Simulation summary

When TiPdHg2 (P4/mmm) is calculated with PET-OMat-S (machine-learned potential) (remark: not the ground state), the shear modulus (Hill average) is 28.46 GPa, the Young's modulus (Hill average) is 78.52 GPa, the elastic constant C11 is 129.1 GPa, the elastic constant C12 is 100.5 GPa, the elastic constant C13 is 97.49 GPa and the elastic constant C33 is 126.8 GPa.

We ran PET-MAD-S 1.6 (machine-learned potential) on Ruddlesden–Popper Cd$_{2}$K$_{3}$F$_{7}$ and found that its shear modulus (Hill average) is 21.38 GPa, its Young's modulus (Hill average) is 56.43 GPa, its elastic constant C11 is 109.1 GPa, its elastic constant C12 is 23.14 GPa, its elastic constant C13 is 27.37 GPa and its elastic constant C33 is 96.13 GPa.

We ran r²SCAN on Bi$_{2}$Zn$_{4}$CsAs (No. 123) (remark: doubtful: the cell is unstable against strain in DFT) and found that its shear modulus (Hill average) is 12.24 GPa, its Young's modulus (Hill average) is 32.24 GPa, its elastic constant C11 is 50.02 GPa, its elastic constant C12 is 29.43 GPa, its elastic constant C13 is 19.16 GPa and its elastic constant C33 is 36.11 GPa.

When CuAg$_{3}$ (No. 59) is calculated with EAM (force field), the shear modulus (Hill average) is 32.85 GPa, the Young's modulus (Hill average) is 89.88 GPa, the Poisson's ratio (Hill average) is 0.368, the longitudinal speed of sound in a polycrystal is 3.967 km/s, the transverse speed of sound in a polycrystal is 1.814 km/s and the elastic Debye temperature is 241.1 K.

When Ni$_{4}$PtRu$_{2}$Mn (No. 123) (in the MnCo$_{2}$PtNi$_{4}$ lattice) is calculated with SevenNet-0 (machine-learned potential), the shear modulus (Hill average) is 86.86 GPa, the Young's modulus (Hill average) is 239.0 GPa, the elastic constant C11 is 459.6 GPa, the elastic constant C12 is 397.9 GPa, the elastic constant C13 is 260.6 GPa and the elastic constant C33 is 313.9 GPa.

We ran r²SCAN on Pb$_{2}$Mn (No. 140) (remark: not the ground state; doubtful) and found that its shear modulus (Hill average) is 20.09 GPa, its Young's modulus (Hill average) is 52.64 GPa, its elastic constant C11 is 69.90 GPa, its elastic constant C12 is 39.70 GPa, its elastic constant C13 is 30.94 GPa and its elastic constant C33 is 73.66 GPa.

We ran MACE-MPA-0 (machine-learned potential) on Ti$_{5}$Ta$_{3}$ (No. 155) and found that its shear modulus (Hill average) is 26.40 GPa, its Young's modulus (Hill average) is 74.15 GPa, its elastic constant C11 is 164.3 GPa, its elastic constant C12 is 123.2 GPa, its elastic constant C13 is 105.5 GPa and its elastic constant C33 is 163.9 GPa.

When Ni$_{7}$Mo (No. 187) is calculated with EAM (force field), the shear modulus (Hill average) is 43.77 GPa, the Young's modulus (Hill average) is 119.8 GPa, the elastic constant C11 is 232.2 GPa, the elastic constant C12 is 179.3 GPa, the elastic constant C13 is 69.82 GPa and the elastic constant C33 is 269.0 GPa.